{"compound": "AlInZrLu", "space_group": "P4mm, tetragonal", "system": "on the lattice of HfZrInAl", "method": "LDA", "density of states within about 0.2 eV of the Fermi level [states/eV per atom]": 0.857, "mean Fermi velocity [10⁵ m/s]": 3.287}
{"compound": "Ti6Sc2N", "space_group": "Fm-3m, cubic", "system": "-3% uniaxial strain along [001]", "method": "r2SCAN", "density of states within about 0.2 eV of the Fermi level [states/eV per atom]": 1.194, "energy relative to the unstrained cell [meV/atom]": 2.156, "uniaxial stress, positive in tension [GPa]": -1.444}
{"compound": "palladium", "space_group": "Fm-3m, cubic", "system": "+1.5% biaxial strain in the (111) plane, other dimensions held", "method": "AM05", "density of states within about 0.2 eV of the Fermi level [states/eV per atom]": 2.293, "mean Fermi velocity [10⁵ m/s]": 2.882, "energy relative to the unstrained cell [meV/atom]": 8.791, "mean in-plane stress, positive in tension [GPa]": 6.148}
{"compound": "FeNi3", "space_group": "I4/mmm, tetragonal", "method": "optB86b-vdW", "remark": "doubtful: the average over energy may be far from the value at the Fermi level itself, and can even change the other way", "density of states within about 0.2 eV of the Fermi level [states/eV per atom]": 1.017}
{"compound": "PtPdTm2Sb2", "space_group": "P-4m2, tetragonal", "method": "PBEsol", "remark": "doubtful: the average over energy may be far from the value at the Fermi level itself, and can even change the other way", "density of states within about 0.2 eV of the Fermi level [states/eV per atom]": 3.244}
{"compound": "Ni2PtFe3", "space_group": "Cmmm, orthorhombic", "system": "+3.6% shear strain between [001] and [100]", "method": "PBEsol", "density of states within about 0.2 eV of the Fermi level [states/eV per atom]": 0.626, "spin polarisation near the Fermi level [%]": -39.51, "largest spin moment on one atom [μB]": 2.696, "energy relative to the unstrained cell [meV/atom]": 6.683, "shear stress [GPa]": 5.055}
{"compound": "PdY8", "space_group": "P-62m, hexagonal", "system": "-0.8% biaxial strain in the (0001) plane", "method": "LDA", "density of states within about 0.2 eV of the Fermi level [states/eV per atom]": 1.316}
{"compound": "InCd3", "space_group": "Pm-3m, cubic", "system": "+2.4% biaxial strain in the (001) plane, other dimensions held", "method": "WC", "density of states within about 0.2 eV of the Fermi level [states/eV per atom]": 0.383, "mean Fermi velocity [10⁵ m/s]": 13.10, "energy relative to the unstrained cell [meV/atom]": 10.28, "mean in-plane stress, positive in tension [GPa]": 2.718}
{"compound": "Al5Co3Ti", "space_group": "Imm2, orthorhombic", "method": "OFR2", "density of states within about 0.2 eV of the Fermi level [states/eV per atom]": 0.564}
{"compound": "orthorhombic SnTi3", "system": "at 4 GPa", "method": "PBEsol", "density of states within about 0.2 eV of the Fermi level [states/eV per atom]": 0.913}
{"compound": "Zn2CuCaSe4", "space_group": "I-42m, tetragonal", "system": "+2.4% uniaxial strain along [110]", "method": "optB86b-vdW", "remark": "doubtful: the average over energy may be far from the value at the Fermi level itself, and can even change the other way", "density of states within about 0.2 eV of the Fermi level [states/eV per atom]": 0.961}
{"compound": "TiZrSe3Te", "space_group": "Cm, monoclinic", "system": "-2% biaxial strain in the (100) plane", "method": "TM", "density of states within about 0.2 eV of the Fermi level [states/eV per atom]": 0.234}
{"compound": "ZnAg3", "space_group": "Fm-3m, cubic", "method": "AM05", "density of states within about 0.2 eV of the Fermi level [states/eV per atom]": 0.276, "mean Fermi velocity [10⁵ m/s]": 13.55}
{"compound": "TiHf3N2", "space_group": "Amm2, orthorhombic", "method": "rSCAN", "density of states within about 0.2 eV of the Fermi level [states/eV per atom]": 0.418}
{"compound": "Al2Ni", "space_group": "Fm-3m, cubic", "method": "LDA", "density of states within about 0.2 eV of the Fermi level [states/eV per atom]": 0.417, "mean Fermi velocity [10⁵ m/s]": 9.112, "shear modulus (Hill average) [GPa]": 57.71, "Young's modulus (Hill average) [GPa]": 150.8, "elastic constant C11 [GPa]": 212.1, "elastic constant C12 [GPa]": 89.21}
{"compound": "AlPd3SnNi", "space_group": "P-6m2, hexagonal", "method": "LDA", "density of states within about 0.2 eV of the Fermi level [states/eV per atom]": 0.442}
{"compound": "Y2Ag", "space_group": "P-62m", "system": "at 2 GPa", "method": "PBEsol", "density of states within about 0.2 eV of the Fermi level [states/eV per atom]": 0.774}
{"compound": "Ir2TiSc", "space_group": "P4/mmm, tetragonal", "system": "on the lattice of ScTiNi2", "method": "PBEsol", "density of states within about 0.2 eV of the Fermi level [states/eV per atom]": 0.781, "mean Fermi velocity [10⁵ m/s]": 3.649}
{"compound": "Ru5Co4", "space_group": "I4/mmm, tetragonal", "system": "+2% uniaxial strain along [110], other dimensions held", "method": "PBEsol", "density of states within about 0.2 eV of the Fermi level [states/eV per atom]": 1.265, "energy relative to the unstrained cell [meV/atom]": 6.840, "uniaxial stress, positive in tension [GPa]": 9.238}
{"compound": "AlHf5", "space_group": "P-62m, hexagonal", "method": "HSE12s", "density of states within about 0.2 eV of the Fermi level [states/eV per atom]": 0.494}
{"compound": "NiNb2S4Se2", "space_group": "C2/m", "method": "rVV10", "density of states within about 0.2 eV of the Fermi level [states/eV per atom]": 0.201, "shear modulus (Hill average) [GPa]": 21.28, "Young's modulus (Hill average) [GPa]": 54.84, "Poisson's ratio (Hill average)": 0.288}
{"compound": "AlCuAgMn", "space_group": "F-43m, cubic", "system": "-2% biaxial strain in the (001) plane", "method": "LDA", "density of states within about 0.2 eV of the Fermi level [states/eV per atom]": 0.349, "mean Fermi velocity [10⁵ m/s]": 7.374, "spin polarisation near the Fermi level [%]": -5.71, "largest spin moment on one atom [μB]": 3.316, "magnetocrystalline anisotropy (positive for an easy axis) [meV/atom]": -0.001, "magnetocrystalline anisotropy per volume (positive for an easy axis) [MJ/m³]": -0.013}
{"compound": "Ir3Ti2Sc2", "space_group": "R-3m, rhombohedral", "system": "+3% uniaxial strain along [1-100]", "method": "SG4", "density of states within about 0.2 eV of the Fermi level [states/eV per atom]": 0.466}
{"compound": "Ge3SiC2", "space_group": "Cm", "system": "at 5 GPa", "method": "GFN1-xTB (tight binding)", "density of states within about 0.2 eV of the Fermi level [states/eV per atom]": 0.063}
{"compound": "Mn2CoPt2Pd3", "space_group": "Amm2", "system": "at 5 GPa", "method": "r2SCAN", "density of states within about 0.2 eV of the Fermi level [states/eV per atom]": 0.478, "spin polarisation near the Fermi level [%]": -16.83, "largest spin moment on one atom [μB]": 3.924}
{"compound": "FeNbAs", "space_group": "P-62m, hexagonal", "method": "WC", "remark": "not the ground state", "density of states within about 0.2 eV of the Fermi level [states/eV per atom]": 0.833, "spin polarisation near the Fermi level [%]": 18.88, "largest spin moment on one atom [μB]": 0.444}
{"compound": "CuLa2N3", "space_group": "Immm, orthorhombic", "method": "LDA", "density of states within about 0.2 eV of the Fermi level [states/eV per atom]": 0.722, "largest spin moment on one atom [μB]": 0.000}
{"compound": "In5CN4", "space_group": "I4/m, tetragonal", "method": "WC", "density of states within about 0.2 eV of the Fermi level [states/eV per atom]": 0.468}
{"compound": "Pt4Ti3Mg", "space_group": "R-3m, rhombohedral", "method": "r2SCAN", "density of states within about 0.2 eV of the Fermi level [states/eV per atom]": 0.705}
{"compound": "PtPdSi2", "space_group": "P4mm, tetragonal", "system": "-0.5% uniaxial strain along [100]", "method": "revTPSS", "density of states within about 0.2 eV of the Fermi level [states/eV per atom]": 0.207, "mean Fermi velocity [10⁵ m/s]": 6.935}
{"compound": "CuGePSe", "space_group": "R3m", "system": "+1.5% biaxial strain in the (10-10) plane", "method": "PBEsol", "density of states within about 0.2 eV of the Fermi level [states/eV per atom]": 0.191, "mean Fermi velocity [10⁵ m/s]": 4.057, "energy relative to the unstrained cell [meV/atom]": 3.324, "mean in-plane stress, positive in tension [GPa]": 1.754}
{"compound": "palladium silicide", "space_group": "P63/mmc, hexagonal", "method": "r2SCAN", "density of states within about 0.2 eV of the Fermi level [states/eV per atom]": 0.420}